Calculated properties

Task: estimate the rev-vdW-DF2 result for O3 on Rh(100) (remark: a stray imaginary mode, so a lower structure may lie near; some starts fell apart, so it may be short-lived).
Answer: minimum adsorbate–surface O–Rh distance 2.01 Å and d_O–O of the adsorbed species 1.48 Å